Calculated properties

ScRh4In3 (#47)
functional: GGA-PBEsol
volume: 16.2 Å³ per atom

ferroelectric orthorhombic HfO2
functional: TASK
calculated minimum direct energy gap: 6.022 eV
experiment: HfO2 (phase not stated): smallest direct gap = 5.9 eV

Hf4AuCuC2 (#187)
functional: MACE-MPA-0 (machine-learned potential)
shear modulus (VRH average): 44.74 GPa
E_VRH: 119.9 GPa
elastic stiffness coefficient c11: 222.8 GPa
elastic stiffness coefficient c12: 82.89 GPa
elastic stiffness coefficient c13: 80.39 GPa
elastic stiffness coefficient c33: 192.0 GPa

LaRhSi2 (#63)
functional: DFT-LDA
remark: doubtful: it includes the strain energy of another functional's geometry
ΔHf: -0.96 eV/atom

Mg4LaGe3 (#123)
functional: GGA-PBEsol
bulk elastic modulus: 59 GPa

LaCoH5 (#71)
functional: DFT-LDA
N(E) within ~0.2 eV of EF: 0.103 states/eV per atom

MnAl (#221)
functional: HSE
N(E) within ~0.2 eV of EF: 0.281 states/eV per atom
spin polarization near EF: -42.06 %
largest on-site spin moment: 3.632 μB
experiment: MnAl (τ, P4/mmm): ordered moment = 1.94 μB (for Mn)

Cr6In6P2N (#12)
functional: GGA-PBEsol
N(E) within ~0.4 eV of EF: 0.910 states/eV per atom
spin polarization near EF: 8.13 %
largest on-site spin moment: 0.877 μB